| Compound | Symmetry | Case | Method | Remark | Result |
|---|---|---|---|---|---|
| amorphous In-Ga-Zn-O (In:Ga:Zn = 1:4:1) | - | Ga atom (neighbours O at 1.86, 1.87 and 1.88 Å; H at 1.62 Å; nearest metal Ga at 3.01 Å; 1.62 Å from the defect) at an O vacancy holding one H (charge -1; as H on metal; the missing O was bonded to 3 Ga; nearest metals Ga at 1.8 Å, Ga at 2.2 Å, Ga at 2.4 Å, Ga at 2.8 Å and Zn at 3.2 Å) | r²SCAN ΔSCF | not checked against measurements; a learned potential made the glass; it may ionize in a larger cell; metals trap two of the electrons, and in HSE06 such forms are almost never as stable as charge +1; without the cell's charged background, about 0.2 eV higher per unit of positive charge | gallium 2p core-level binding energy minus its mean value in the film without defects -0.10 eV |
| amorphous InGaZnO4 | - | Ga atom (neighbours O at 1.86, 1.90 and 1.90 Å; H at 1.54 Å; nearest metal Ga at 3.16 Å; 1.54 Å from the defect) at an O vacancy holding one H (charge -1; as H on metal; the missing O was bonded to 1 In and 2 Ga; nearest metals Ga at 1.5 Å, Zn at 1.6 Å, Zn at 2.3 Å, Ga at 2.5 Å and Ga at 3.0 Å) | r²SCAN ΔSCF | not checked against measurements; a learned potential made the glass; metals trap two of the electrons, and in HSE06 such forms are almost never as stable as charge +1; without the cell's charged background, about 0.2 eV higher per unit of positive charge | gallium 2p core-level binding energy minus its mean value in the film without defects 0.16 eV |
| amorphous SiO2 on β-Ga2O3(010) | - | Ga atom (bonded to 6 O at 1.83 to 2.13 Å; 0.7 Å into the β-Ga2O3 from the interface) in a stack | PBEsol ΔSCF on HSE06 geometries | atoms' shifts narrowly missed their lab check; one small model of the interface | shift in the gallium 2p binding energy from its average in the interior of the beta-Ga2O3 -0.60 eV; initial-state part of the Ga 2p shift (relative to the mean line inside the β-Ga2O3) -0.94 eV; final-state (screening) part of the Ga 2p shift (relative to the mean line inside the β-Ga2O3) 0.34 eV |
| a-Al2O3/(-201) β-Ga2O3 heterostructure | - | Ga atom (bonded to 4 O at 1.77 to 2.08 Å; 5.0 Å from the defect's centre; 0.2 Å into the β-Ga2O3 from the interface) at an O vacancy with added H (charge +3; 4.6 Å into the β-Ga2O3 from the interface) in a stack | HSE06 ΔSCF | atoms' shifts narrowly missed their lab check; one small model of the interface; the glass has partly ordered; includes a wider rearrangement of the stack; atoms move off their sites; the passivant doesn't stay bonded at the defect | defect-induced shift in the Ga 2p binding energy of the same atom 1.28 eV |
| amorphous Ga2O3 | - | Ga atom (with a share of the trapped electrons; neighbours O at 1.89, 1.94 and 1.95 Å; nearest metal Ga at 2.49 Å; 1.63 Å from the defect) at an O vacancy holding one H (charge -1; as H on metal; the missing O was bonded to 3 Ga; nearest metals Ga at 1.6 Å, Ga at 1.6 Å, Ga at 2.1 Å, Ga at 3.3 Å and Ga at 3.4 Å) | LAK ΔSCF on r²SCAN geometries | not checked against measurements; a learned potential made the glass; metals trap two of the electrons, and in HSE06 such forms are almost never as stable as charge +1; without the cell's charged background, about 0.2 eV higher per unit of positive charge | gallium 2p core-level binding energy minus its mean value in the film without defects -0.18 eV |
| amorphous In-Ga-Zn-O (In:Ga:Zn = 1:3:2) | - | Ga atom (neighbours O at 1.81, 1.83 and 1.88 Å; H at 1.56 Å; nearest metal Ga at 3.02 Å; 1.56 Å from the defect) at an O vacancy holding one H (charge +1; as H on metal; the missing O was bonded to 2 Ga and 1 Zn; nearest metals Ga at 1.7 Å, Zn at 1.9 Å, Ga at 2.1 Å, Ga at 2.9 Å and In at 3.5 Å) | r²SCAN ΔSCF | not checked against measurements; a learned potential made the glass; without the cell's charged background, about 0.2 eV higher per unit of positive charge | gallium 2p core-level binding energy minus its mean value in the film without defects -0.01 eV |
| amorphous In-Ga-Zn oxide (In:Ga:Zn = 2:3:1) | - | Ga atom (with a share of the trapped electrons; neighbours O at 1.89, 1.93 and 1.98 Å; nearest metal Ga at 2.59 Å; 1.46 Å from the defect) at an O vacancy (charge 0; the missing O was bonded to 1 In and 2 Ga; nearest metals Ga at 1.5 Å, Ga at 1.5 Å, In at 2.3 Å, Ga at 2.7 Å and Ga at 3.5 Å) | r²SCAN ΔSCF | not checked against measurements; a learned potential made the glass | gallium 2p core-level binding energy minus its mean value in the film without defects -0.11 eV |
| amorphous In-Ga-Zn-O (In:Ga:Zn = 1:3:6) | - | Ga atom (with a share of the trapped electrons; neighbours O at 1.91, 1.92 and 1.96 Å; nearest metal Zn at 2.49 Å; 1.54 Å from the defect) at an O vacancy holding one H (charge -1; as H on metal; the missing O was bonded to 1 Ga and 2 Zn; nearest metals Ga at 1.5 Å, Zn at 1.7 Å, Zn at 1.8 Å, Zn at 2.7 Å and Ga at 3.3 Å) | LAK ΔSCF on r²SCAN geometries | not checked against measurements; a learned potential made the glass; metals trap two of the electrons, and in HSE06 such forms are almost never as stable as charge +1; without the cell's charged background, about 0.2 eV higher per unit of positive charge | gallium 2p core-level binding energy minus its mean value in the film without defects -0.45 eV |
| wurtzite GaN | P63mc | F on N's site, charge 0, atom: Ga with 3 N at 1.99 to 2.06 Å, 2.8 Å from the defect | r²SCAN ΔSCF | such values missed their lab check, which had only other elements | Ga 2p core-level shift relative to the perfect crystal -0.62 eV; initial-state term of ΔE_B(Ga 2p) (defective minus perfect crystal) -0.23 eV; final-state contribution to the Ga 2p core-level shift relative to the perfect crystal -0.39 eV |
| cubic GaAs | - | vacancy–Si defect pair (V_As–Si_As), charge 0, atom: Ga with 1 Si at 2.34 Å and 2 As at 2.42 Å, 2.3 Å from the defect | HSE06 ΔSCF on r²SCAN geometries | such values missed their lab check, which had only other elements; one k-point can split like atoms by about 0.3 eV | Ga 2p core-level shift relative to the perfect crystal 0.06 eV |
| diamond cubic Si | Fd-3m | Ga on Si's site next to interstitial H, charge 0, atom: Ga with 1 H at 1.72 Å and 3 Si at 2.35 to 2.37 Å, part of the defect | r²SCAN ΔSCF | such values missed their lab check, which had only other elements; one k-point can split like atoms by about 0.3 eV | Ga 2p binding energy minus that of gallium substituting for silicon in charge state -1 1.03 eV; initial-state contribution to the Ga 2p core-level shift relative to substitutional Ga on the Si site in charge state -1 0.90 eV; Ga 2p XPS shift due to final-state effects (referenced to gallium substituting for silicon in the -1 charge state) 0.13 eV |
| amorphous In-Ga-Zn-O (In:Ga:Zn = 4:1:1) | - | Ga atom (with a share of the trapped electrons; neighbours O at 1.94, 1.97, 2.01 and 2.02 Å; nearest metal In at 2.77 Å; 4.69 Å from the defect) at interstitial H (charge -1; as a hydroxyl; nearest metals In at 2.6 Å, In at 2.6 Å, Zn at 2.7 Å, In at 2.8 Å and In at 2.8 Å) | r²SCAN ΔSCF | not checked against measurements; a learned potential made the glass; metals trap two of the electrons, and in HSE06 such forms are almost never as stable as charge +1; without the cell's charged background, about 0.2 eV higher per unit of positive charge | gallium 2p core-level binding energy minus its mean value in the film without defects -0.02 eV |
| amorphous In-Ga-Zn-O (In:Ga:Zn = 2:1:1) | - | Ga atom (with a share of the trapped electrons; neighbours O at 1.82, 1.83 and 1.91 Å; nearest metal Ga at 2.48 Å; 3.33 Å from the defect) at an O vacancy holding one H (charge -1; as H on metal; the missing O was bonded to 1 In, 1 Ga and 1 Zn; nearest metals Zn at 1.9 Å, In at 2.2 Å, Ga at 2.4 Å, Ga at 3.0 Å and Ga at 3.4 Å) | LAK ΔSCF on r²SCAN geometries | not checked against measurements; a learned potential made the glass; metals trap two of the electrons, and in HSE06 such forms are almost never as stable as charge +1; includes a lasting rearrangement of the glass; without the cell's charged background, about 0.2 eV higher per unit of positive charge | gallium 2p core-level binding energy minus its mean value in the film without defects -0.66 eV |
| amorphous Ga-Zn oxide (Ga:Zn = 2:1) | - | Ga atom (with a share of the trapped electrons; neighbours O at 1.89 and 1.90 Å; H at 1.58 Å; nearest metal Ga at 2.40 Å; 1.3 Å from the defect) at an O vacancy holding one H (charge -1; as H on metal; the missing O was bonded to 2 Ga and 1 Zn; nearest metals Ga at 1.3 Å, Ga at 2.0 Å, Zn at 2.1 Å, Ga at 3.1 Å and Ga at 3.3 Å) | HSE06 ΔSCF on r²SCAN geometries | not checked against measurements; a learned potential made the glass; metals trap two of the electrons, and in HSE06 such forms are almost never as stable as charge +1; without the cell's charged background, about 0.2 eV higher per unit of positive charge | gallium 2p core-level binding energy minus its mean value in the film without defects -0.34 eV |
| amorphous In-Ga-Zn oxide (In:Ga:Zn = 1:2:1) | - | Ga atom (neighbours O at 1.83, 1.87 and 1.91 Å; H at 1.53 Å; nearest metal Ga at 3.13 Å; 1.53 Å from the defect) at an O vacancy holding one H (charge -1; as H on metal; the missing O was bonded to 1 In, 2 Ga and 1 Zn; nearest metals Ga at 1.6 Å, In at 1.8 Å, Ga at 2.1 Å, Zn at 2.6 Å and Zn at 3.6 Å) | LAK ΔSCF on r²SCAN geometries | not checked against measurements; a learned potential made the glass; metals trap two of the electrons, and in HSE06 such forms are almost never as stable as charge +1; without the cell's charged background, about 0.2 eV higher per unit of positive charge | gallium 2p core-level binding energy minus its mean value in the film without defects -0.62 eV |
| alpha-quartz SiO2 | P3221 | S–Ga defect pair (S_O–Ga_Si), charge -1, atom: Ga with 3 O at 1.80 to 1.82 Å and 1 S at 2.20 Å, part of the defect | r²SCAN ΔSCF | such values missed their lab check, which had only other elements | Ga 2p binding energy minus that of gallium substituting for silicon in charge state -1 0.01 eV; initial-state contribution to the Ga 2p core-level shift relative to substitutional Ga on the Si site in charge state -1 0.37 eV; Ga 2p XPS shift due to final-state effects (referenced to gallium substituting for silicon in the -1 charge state) -0.36 eV |
| amorphous In-Ga-Zn-O (In:Ga:Zn = 3:1:2) | - | Ga atom (neighbours O at 1.87, 1.92, 1.93, 1.95 and 2.00 Å; nearest metal In at 2.97 Å), sample 6, generated by quenching, no defect introduced | LAK ΔSCF on r²SCAN geometries | not checked against measurements; a learned potential made the glass | gallium 2p core-level binding energy minus its mean value in the film without defects -0.08 eV |
| amorphous In-Ga-Zn oxide (In:Ga:Zn = 4:2:3) | - | Ga atom (neighbours O at 1.84, 1.86 and 1.89 Å; H at 1.52 Å; nearest metal In at 3.05 Å; 1.52 Å from the defect) at an O vacancy holding one H (charge -1; as H on metal; the missing O was bonded to 2 In and 2 Ga; nearest metals In at 1.5 Å, Zn at 1.7 Å, In at 2.3 Å, Ga at 2.8 Å and Ga at 3.7 Å) | LAK ΔSCF on r²SCAN geometries | not checked against measurements; a learned potential made the glass; metals trap two of the electrons, and in HSE06 such forms are almost never as stable as charge +1; without the cell's charged background, about 0.2 eV higher per unit of positive charge | gallium 2p core-level binding energy minus its mean value in the film without defects -0.07 eV |
| In-Ga-O in the amorphous phase (In:Ga at. ratio 3:1) | - | Ga atom (with a share of the trapped electrons; neighbours O at 1.85, 1.89 and 1.90 Å; nearest metal In at 2.50 Å; 2.46 Å from the defect) at interstitial H (charge -1; as a hydroxyl; nearest metals Ga at 2.5 Å, Ga at 2.5 Å, In at 2.5 Å, In at 2.6 Å and In at 2.7 Å) | r²SCAN ΔSCF | not checked against measurements; a learned potential made the glass; metals trap two of the electrons, and in HSE06 such forms are almost never as stable as charge +1; without the cell's charged background, about 0.2 eV higher per unit of positive charge | gallium 2p core-level binding energy minus its mean value in the film without defects -0.13 eV |
| amorphous In-Ga-Zn-O (In:Ga:Zn = 5:1:3) | - | Ga atom (neighbours O at 1.77, 1.86, 1.87 and 1.88 Å; nearest metal Zn at 3.03 Å), sample 2, generated by quenching, no defect introduced | LAK ΔSCF on r²SCAN geometries | not checked against measurements; a learned potential made the glass | gallium 2p core-level binding energy minus its mean value in the film without defects 0.00 eV |
| amorphous HfO2 on amorphous InGaZnO4 | - | Ga atom (bonded to 5 O at 1.89 to 2.18 Å; 4.7 Å into the amorphous InGaZnO4 from the interface) in a stack | PBEsol ΔSCF on HSE06 geometries | atoms' shifts narrowly missed their lab check; one small model of the interface | Ga 2p CLS vs. mean BE inside a-InGaZnO4 0.06 eV; Ga 2p BE shift due to initial-state effects, relative to the average BE inside the a-InGaZnO4 layer 0.07 eV; Ga 2p final-state shift vs. the mean BE inside the a-InGaZnO4 layer -0.01 eV |
| In-Ga-O in the amorphous phase (In:Ga at. ratio 2:1) | - | Ga atom (neighbours O at 1.83, 1.87 and 1.88 Å; H at 1.54 Å; nearest metal In at 3.22 Å; 1.54 Å from the defect) at interstitial H (charge -1; as H on metal; nearest metals Ga at 1.5 Å, Ga at 2.6 Å, Ga at 2.9 Å, In at 2.9 Å and In at 3.3 Å) | r²SCAN ΔSCF | not checked against measurements; a learned potential made the glass; usually not the lowest form at this charge; includes a lasting rearrangement of the glass; without the cell's charged background, about 0.2 eV higher per unit of positive charge | gallium 2p core-level binding energy minus its mean value in the film without defects -0.63 eV |
| amorphous In-Ga-Zn oxide (In:Ga:Zn = 2:1:2) | - | metal with a share of the trapped electrons at an O vacancy holding one H (charge -1; with two electrons trapped on metals) | LAK ΔSCF on r²SCAN geometries | not checked against measurements; a learned potential made the glass; without the cell's charged background, about 0.2 eV higher per unit of positive charge; most sites may ionize in a larger cell; some sites aren't minima in HSE06; some sites include a lasting rearrangement of the glass; most sites are probably less stable than at charge +1 | Ga 2p BE shift vs. the defect-free film's Ga mean (average of 5 Ga sites) -0.52 eV; lower end of the range of Ga 2p binding-energy shifts ΔE_b at 5 Ga sites (zero at the Ga mean of the film without defects) -0.63 eV; Ga 2p chemical shift with respect to the average Ga 2p binding energy in the defect-free film, highest of 5 sites where that atom is gallium -0.39 eV |
| Ga-Zn-O in the amorphous phase (Ga:Zn at. ratio 1:2) | - | Ga atom (with a share of the trapped electrons; neighbours O at 1.82, 2.00 and 2.01 Å; H at 2.18 Å; nearest metal Ga at 2.46 Å; 1.61 Å from the defect) at an O vacancy holding one H (charge -1; as H on metal; the missing O was bonded to 2 Ga and 1 Zn; nearest metals Ga at 1.6 Å, Ga at 1.7 Å, Zn at 2.1 Å, Zn at 2.6 Å and Zn at 3.5 Å) | r²SCAN ΔSCF | not checked against measurements; a learned potential made the glass; metals trap two of the electrons, and in HSE06 such forms are almost never as stable as charge +1; without the cell's charged background, about 0.2 eV higher per unit of positive charge | gallium 2p core-level binding energy minus its mean value in the film without defects -0.22 eV |
| amorphous SiO2 on amorphous InGaZnO4 | - | Ga atom (bonded to 3 O at 1.82 to 1.94 Å and 1 In at 2.59 Å; 1.5 Å from the defect's centre; 2.4 Å into the amorphous InGaZnO4 from the interface) at an O vacancy (charge 0; 1.3 Å into the amorphous InGaZnO4 from the interface) in a stack | r²SCAN ΔSCF on HSE06 geometries | atoms' shifts narrowly missed their lab check; one small model of the interface; includes a wider rearrangement of the stack | defect-induced shift in the Ga 2p binding energy of the same atom -0.72 eV |
| In-Ga-O in the amorphous phase (In:Ga at. ratio 1:2) | - | Ga atom (neighbours O at 1.89, 1.91 and 2.02 Å; H at 1.79 Å; nearest metal In at 2.79 Å; 1.54 Å from the defect) at an O vacancy holding one H (charge -1; as H on metal; the missing O was bonded to 2 In and 1 Ga; nearest metals Ga at 1.5 Å, In at 2.0 Å, In at 2.4 Å, Ga at 3.0 Å and Ga at 3.4 Å) | r²SCAN ΔSCF | not checked against measurements; a learned potential made the glass; metals trap two of the electrons, and in HSE06 such forms are almost never as stable as charge +1; without the cell's charged background, about 0.2 eV higher per unit of positive charge | gallium 2p core-level binding energy minus its mean value in the film without defects -0.46 eV |
| amorphous In-Ga-Zn-O (In:Ga:Zn = 3:1:1) | - | Ga atom (neighbours O at 1.83, 1.86, 1.86, 1.93 and 2.15 Å; nearest metal Zn at 2.80 Å; 2.6 Å from the defect) at interstitial H (charge +1; as a hydroxyl; nearest metals Ga at 2.6 Å, In at 2.6 Å, In at 2.6 Å, In at 3.0 Å and Zn at 3.2 Å) | LAK ΔSCF on r²SCAN geometries | not checked against measurements; a learned potential made the glass; without the cell's charged background, about 0.2 eV higher per unit of positive charge | gallium 2p core-level binding energy minus its mean value in the film without defects 0.28 eV |
| non-crystalline Al2O3 layer over a non-crystalline InGaZnO4 underlayer | - | Ga atom (bonded to 4 O at 1.86 to 1.93 Å and 1 F at 1.91 Å; bonded to the added F; 0.8 Å into the amorphous InGaZnO4 from the interface) at an O vacancy with added F (charge +1; 2.3 Å into the amorphous InGaZnO4 from the interface) in a stack | HSE06 ΔSCF | atoms' shifts narrowly missed their lab check; one small model of the interface | Ga 2p chemical shift from the average binding energy in the bulk-like region of the amorphous InGaZnO4 in the absence of the defect 0.53 eV |